DFT results

compound; space group; functional; result
Al₆N₃PAs₂; P31m, trigonal; SG4; DOS within ~0.4 eV of E_F 0.102 states/eV per atom
Pt₈Ni₂ZnHg intermetallic; I4/mmm, tetragonal; LDA; "DOS within ~0.4 eV of E_F 1.100 states/eV per atom; spin polarisation near the Fermi level -17.12 %; largest local magnetic moment (spin contribution) 0.679 Bohr magnetons"